Simulation summary

Crystal  Symmetry  System  Functional  Remark  Result
OH-terminated amorphous Al₂O₃ (7.2 OH nm⁻²)  -  H2 adsorbed on a full inhibitor layer of butylphosphonic acid (bound by BuPO3H2 + OH* → PC4H10O3* + H2O; 5.4 per nm²), 1.11 nm² surface unit cell  transition-state theory on ωB97M-V//r2SCAN+rVV10  r2SCAN+rVV10 missed its lab check on layers' densities and losses; one patch of a glass that a learned potential made; the reference surface relaxed to a lower form; the slab has a lower form  base-10 logarithm of the rate constant for desorption of the intact molecule in s⁻¹ at 150 °C 12.9; base-10 logarithm of the rate constant for desorption of the intact molecule in s⁻¹ at 250 °C 12.9; base-10 logarithm of the rate constant for desorption of the intact molecule in s⁻¹ at 350 °C 12.8; base-10 logarithm of the rate constant for desorption of the intact molecule in s⁻¹ at 450 °C 12.8
a single Ru adatom on W(110) under 3% of biaxial compression  -  -  r2SCAN+rVV10  -  nearest-neighbor W distance at the saddle point of the minimum-barrier hop 2.35 Å; perpendicular height at the transition state for the most favourable hop, referenced to the clean surface's highest atom 1.89 Å; QTAIM (Bader) charge at the saddle point of the lowest-barrier hop -0.51 e; magnitude of the adatom's Hirshfeld magnetic moment (spin only) at the easiest hop's transition state 0.00 μ_B
wurtzite Al₀.₇₅Sc₀.₂₅N doped with 8.33% Y on the cation sites  -  (0001) film, -2% biaxial strain, one Al₃₂Sc₁₂Y₄N₄₈ SQS  GGA-PBEsol  not checked against measurements  longitudinal sound velocity v_33^D 8.66 km/s
IrSn₂  Fm3̄m  r2SCAN-relaxed structure  r²SCAN  -  G/A (ballistic) across (001) 0.626 ×10¹⁵ S/m²; G/A (ballistic) across (110) 0.617 ×10¹⁵ S/m²; G/A (ballistic) across (111) 0.637 ×10¹⁵ S/m²
amorphous oxide of In and Zn in the atomic ratio 1:1  -  O atom (bonded to 2 In and 2 Zn; 3.57 Å from the defect) at an O vacancy holding one H (charge +1; as H on metal; the missing O was bonded to 4 In; nearest metals In at 2.1 Å, In at 2.1 Å, In at 2.4 Å, In at 2.5 Å and In at 3.6 Å)  r²SCAN  not checked against measurements; a learned potential made the glass; without the cell's charged background, about 0.2 eV higher per unit of positive charge; with the core hole its sign may differ  ΔE_B(O 1s, initial state) with respect to the pristine-film O average -0.22 eV; initial-state O 1s core-level binding energy shift relative to the same atom in the defect-free structure 0.06 eV
MoH(CO)₄⁺ → CO⁺ + MoH(CO)₃ (gas phase)  -  -  ωB97M-V//ωB97X-D3(BJ)  not checked against measurements  dissociation energy at 0 K 8.50 eV
aqueous conversion of [Co(NO2)(H2O)4]⁺ (distorted octahedral, quartet, ligand bound by 2 O) to [Co(NO2)(H2O)5]⁺ (octahedral, quartet, ligand bound by 1 N)  -  balanced by liquid water; ligand, in any protonation state: nitrite  r2SCAN-D4/SMD//B3LYP-D4 with no outer waters  not checked against measurements  ΔG⦵ at 25 °C 2.0 kJ mol⁻¹
180° domain wall on the (314̄0) plane in wurtzite CuI  -  IDB* with kinks 3.5 u.c. apart, migration step = shift of the existing kinks, +3% biaxial strain ⊥ c  r2SCAN+rVV10  -  mean Cu bond length inside a domain 2.623 Å; mean Cu bond length at the domain wall 2.638 Å; average Cu bond length in the activated state for wall propagation 2.630 Å
α-cristobalite SiO₂(101) with 4.9 ≡Si-OH per nm² (one OH per surface Si bearing it)  -  etch step H(g) → H (on its neighbour O), with none of the surface's bonds parted (the first reaction of H• near the Si-O back bond of (*O)2(*S)SiF; S in place of one of the site's O neighbours), surface unit cell of 1.63 nm²  ωB97M-V//r2SCAN+rVV10  r2SCAN+rVV10 missed its lab check on barriers; another bond may react more easily; semilocal DFT tends to lower or remove radicals' barriers  energy barrier from the adsorbed state 1.73 eV; ΔE_TS (relative to the separated reactants) 1.77 eV; reverse barrier 0.89 eV; overall barrier (largest rise from any state to a later one) 1.77 eV
amorphous indium gallium zinc oxide with an atomic ratio of In:Ga:Zn = 1:1:2  -  Ga atom (bonded to 4 O; 3.75 Å from the defect) at an O vacancy holding one H (charge -1; as H on metal; the missing O was bonded to 2 Ga and 1 Zn; nearest metals In at 1.8 Å, Zn at 2.1 Å, Ga at 2.7 Å, In at 3.0 Å and Ga at 3.1 Å)  HSE06 on r2SCAN geometries  such values missed their lab check; a learned potential made the glass; it may ionize in a larger cell; metals trap two of the electrons, and in HSE06 such forms are almost never as stable as charge +1; the sign means little, as η is near 1  ⁷¹Ga NMR quadrupolar coupling parameter C_Q 17.2 MHz
silicon nitride wet-etch step in which H2O cleaves the Si-N bond of the model cluster Si(NH₂)F₂-NHSiH₃ in aqueous solution  -  associative mechanism in pure water, 3 extra explicit H2O, alternative to the lowest-energy path found  ωB97M-V/C-PCM//B3LYP-D4  this method missed its lab check; the vibrations don't confirm a saddle; ωB97M-V's Si-N barriers are far below those from measured etch rates  Gibbs energy of activation at 25 °C taken as the largest increase from the reactants or any preceding minimum 79.2 kJ mol⁻¹
B20-CoSi(001)/O (28.6 nm⁻²)/B20-CoSi(001) structure  -  stacking from bottom to top, close-packed rows parallel  PBEsol + Landauer transport  the same calculation in r2SCAN missed its lab check on sharp joins of pure metals; an idealized interface; may not be converged; sensitive to the cell, as the crystal has few channels; tunneling, so only an order of magnitude; its magnetic state is unsure; a lower structure may exist  RA 2200 fΩ m²; R̄ 99.4 %; conductance per area from the Landauer formula 0.0004516 ×10¹⁵ S/m²
OH-terminated amorphous HfO₂ (6.7 OH nm⁻²)  -  (cyclopentadienyl)tris(dimethylamido)hafnium adsorbed on a full inhibitor layer of (dimethylamino)trimethylsilane (bound by SiMe3(NMe2) + H* → SiC3H9* + C2H7N; 2.5 per nm²), less one molecule per cell,, 1.19 nm² surface unit cell  optB88-vdW//r2SCAN+rVV10  not checked against measurements; one patch of a glass that a learned potential made  ΔE_ads for the molecularly adsorbed state (negative = stable) -1.40 eV
3.12 cat.% Y + 3.12 cat.% Sc co-doped tetragonal HfO₂ (P42/nmc) with compensating O vacancies on 1.56% of O sites  -  stress-free, Hf₃₀YScO₆₃ SQS supercell, one configuration  r2SCAN+rVV10  the tetragonal cell is distorted, and is tetragonal only on average  density ρ 10.154 g/cc; effective frequency of the polar phonons 220 cm^-1
TiO₂ in the rutile structure with Ce occupying 1 of the Ti sites in 8 formula units  -  stress-free, space group Cm, the ideal rutile cell's axes a ≤ b  r2SCAN+rVV10  not checked against measurements; functionals disagree on how polar it is; the cell is polar, so this may be a frozen ferroelectric's response; its symmetry isn't settled; undoped rutile TiO2 comes out much too soft; includes local shifts around the defects  ionic dipole moment per unit volume from formal charges 6.7 μC cm⁻²
OH-terminated amorphous Ta₂O₅ (4.7 OH nm⁻²)  -  reaction [C6H6N]* + HfCl4 → Cl* + [C6H6N]HfCl3 at a full inhibitor layer of aniline (bound by aniline + OH* → C6H6N* + H2O; 3.9 per nm²), less one molecule per cell,, 1.27 nm² periodic slab, gas held at 10 Pa  transition-state theory on optB88-vdW//r2SCAN+rVV10  not checked against measurements; in the adsorbed product the ligand only bridges to the surface; no saddle was found; one patch of a glass that a learned potential made; the product can fall back, so it assumes a further step that takes 1 s; the products lie above the transition state; the slab has a lower form; with estimated vibrations  log10 of the site-normalized net reaction rate in s⁻¹ at 150 °C, with competing channels neglected -2.8; log10 of the site-normalized net reaction rate in s⁻¹ at 250 °C, with competing channels neglected -2.4; log10 of the site-normalized net reaction rate in s⁻¹ at 350 °C, with competing channels neglected -1.2
clean Si(001)-(2×1) surface with a nearby C atom in the nearest equivalent top site without a bond to the reaction site  -  reaction SiH2Cl2(g) → SiHCl2* + H* (dissociative adsorption) at the two atoms of one dimer (bare Si and bare Si), surface cell area 2.36 nm²  HSE06-D3(BJ)//r2SCAN+rVV10  not checked against measurements  reactant adsorption energy (negative if bound) -0.61 eV; E(product) − E(separated reactants) -2.61 eV
amorphous oxide of In and Ga in the atomic ratio 1:1  -  O atom (of a hydroxyl; neighbours In at 2.07 Å (which has 4 O), In at 2.18 Å (5 O); H at 0.981 Å; 0.98 Å from the defect) at interstitial H (charge +1; as a hydroxyl; nearest metals In at 2.6 Å, In at 2.7 Å, Ga at 2.8 Å, In at 2.8 Å and Ga at 2.9 Å)  LAK ΔSCF on r2SCAN geometries  a learned potential made the glass; without the cell's charged background, about 0.2 eV higher per unit of positive charge  XPS chemical shift ΔE_b of the O 1s level relative to its mean in the defect-free film 1.44 eV
isolated As⁰–As⁰ atom pair  -  lowest-energy state found, with respect to the isolated atoms  scalar-relativistic PBE0  not checked against measurements  E_int at R = 0.25 Å 11014.9 eV; E_int at R = 0.3 Å 7176.3 eV; E_int at R = 0.35 Å 4755.5 eV; E_int at R = 0.4 Å 3306.2 eV; E_int at R = 0.45 Å 2372.9 eV; E_int at R = 0.5 Å 1724.7 eV
the second transition state in the aqueous oxidation of the Ge-H bond of Ge(SiH3)2F-H (a cluster model of SiGe) by peracetic acid  -  3 further explicit waters, etchant at 1 mol/L, multistep oxidation; at this point: Ge-O forms, H-O forms, Ge-H breaks and O-O breaks  B3LYP-D4/C-PCM  -  length of the Ge–H bond to the leaving group 1.633 Å; imaginary-mode frequency ν_i (magnitude) 774 cm^-1; germanium–oxygen separation along the forming bond 3.007 Å; angle between the forming bond and the leaving-group bond 6 °
gaseous SnBr2⁺  -  doublet, cation of: tin dibromide  ωB97X-D3(BJ)  -  harmonic vibrational frequency of mode 1 of 3 (ascending order) 68 cm^-1; harmonic vibrational frequency of mode 2 of 3 (ascending order) 259 cm^-1; harmonic vibrational frequency of mode 3 of 3 (ascending order) 304 cm^-1
CaCuBi  P63/mmc  r2SCAN structure  LAK + Boltzmann transport with a constant mean free path  the same calculation in r2SCAN missed its lab check; without dispersion, so weakly bound layers or chains may lie too far apart; its Fermi surface is small, so slight doping could change this greatly; it has a gap, or nearly one, in some functional, so may be no metal; the mean Hall coefficient's sign depends on the scattering that is assumed; so anisotropic that a polycrystal's value can lie far from the mean  initial slope dρ_H/dB of the ordinary Hall resistivity for B ∥ a at 295 K (negative if electron-like) -196 ×10⁻¹⁰ m³/C; low-field ordinary Hall coefficient R_H at 295 K for B ∥ c 414 ×10⁻¹⁰ m³/C; ordinary R_H at 295 K (low-field limit, directional average, negative if electron-like) 7.27 ×10⁻¹⁰ m³/C
Ge-Ge bond cleavage in GeH(GeH₃)(OH)-GeH₃ (a cluster model of germanium) by OH⁻ in aqueous solution  -  3 additional explicit water molecules, 1 M etchant, associative mechanism  LC-ωPBE-D3(BJ)/SMD//B3LYP-D4  this method missed its lab check  complexation free energy at 25 °C (reactant complex minus separated reactants) 17.6 kJ mol⁻¹; activation free energy ΔG‡ from the isolated reactants to TS1 at 25 °C (H transfer with formation of the Ge-O bond) 44.3 kJ mol⁻¹; G(first intermediate, adduct) − G(separated reactants) at 25 °C 41.1 kJ mol⁻¹; G_rel of the second TS (Ge–Ge bond rupture, 25 °C, zero at the isolated reactants) 89.6 kJ mol⁻¹; relative Gibbs energy ΔG of INT2 (bond cleaved, incoming group bound to the central atom, 25 °C, separated reactants as zero) 75.9 kJ mol⁻¹; ΔG(separated reactants → H-transfer TS3) at 25 °C 88.2 kJ mol⁻¹
adsorbate-free Mo (110) facet  -  B atom (in BCl; bonded to Cl, and to 4 Mo of the surface) of reacted BCl3 (split into BCl (on Mo) and 2 × Cl (on Mo)), θ = 0.89 nm⁻²  RPBE ΔSCF on r2SCAN+rVV10 geometries  its lab check passed, but had no case like this; other products may be lower  E_B(B 1s) (E_F = 0, calibrated to one experimental line) 188.81 eV
the reaction 49/6 NiAl(s) + Ni(CO)4(g) → 11/6 Ni5Al3(s) + 4/3 Al2O3(s) + 4 C(s)  -  -  r2SCAN+rVV10//rev-vdW-DF2  this method missed its lab check, putting depositions too far uphill  ZPE-uncorrected reaction energy (electronic energies only) -14.37 eV; Gibbs free energy change at 200 °C for gaseous reactants and products each at 1 bar -12.34 eV; Gibbs free energy change at 300 °C for gaseous reactants and products each at 1 bar -11.94 eV; Gibbs free energy change at 400 °C for gaseous reactants and products each at 1 bar -11.54 eV
the gas-phase ion-pair formation e⁻ + Ga(NEt2)2 → Ga(NEt2)⁺ + NEt2⁻ + e⁻  -  -  PBE0-D3(BJ)//ωB97X-D3(BJ)  not checked against measurements  thermodynamic threshold energy at 0 K 7.50 eV
clean Si(111)-2×2 with adatoms  -  reaction SiH3CH3(g) → SiH3* + CH3* (dissociative adsorption; SiH3 goes to the Si rest atom and CH3 to the Si adatom) at an adatom and the nearest rest atom (bare Si and bare Si), 1.54 nm² cell  transition-state theory on r2SCAN+rVV10  this method missed its lab check on barriers  log10 of the rate constant (s⁻¹) for reaction from the adsorbed state at 800 °C 5.1; log10 of the rate constant (s⁻¹) for reaction from the adsorbed state at 1000 °C 5.9
bare (0001) face of ruthenium  -  reaction MoO2Cl2 → MoO2Cl* + Cl* at a full inhibitor layer of acetylacetone (enol) (bound by Hacac → C5H7O2* + ½ H2; 2.5 per nm²), 1.57 nm² periodic slab, gas held at 10 Pa  transition-state theory on rev-vdW-DF2//r2SCAN+rVV10  not checked against measurements; from a constrained structure, not a true saddle; the top may be a constrained point on the way into the layer; with estimated vibrations  log10 of the rate constant from the adsorbed state in s⁻¹ at 400 °C 9.4
Pt  Fm-3m  Ni on Pt's site at the coherent twin boundary on (111)  r²SCAN  not checked against measurements  E_seg at the site nearest the fault plane, negative for binding 0.061 eV; segregation energy at the lowest-energy site near the fault (negative = bound) -0.022 eV
AlCpCl2 adsorbed on Al/Ir-terminated IrAl(110)  -  -  detailed balance with unit sticking on r2SCAN+rVV10//rev-vdW-DF2  the same calculation in rev-vdW-DF2 missed its lab check on binding energies  log10(k_d/s⁻¹) for desorption at 200 °C -18.1; log10(k_d/s⁻¹) for desorption at 300 °C -11.6; log10(k_d/s⁻¹) for desorption at 400 °C -7.0
acid ionization [Ge(C₆H₄O₂)(OH)₂(H₂O)](aq) ⇌ H⁺(aq) + [Ge(C₆H₄O₂)(OH)₃]⁻(aq)  -  ligand, in any protonation state: catecholate  PBE0-D3(BJ)/SMD//B3LYP-D4 with no outer waters and a literature proton hydration energy  the same calculation in ωB97M-V/SMD missed its lab check; the method's mean absolute error on like measurements is 4.1 log units  acid dissociation constant (pKa) at 25 °C 2.1
bixbyite In2O3  Ia-3  C migration by the interstitial mechanism, path: the lowest for long-range travel, charge +4  HSE  not checked against measurements  migration energy 1.81 eV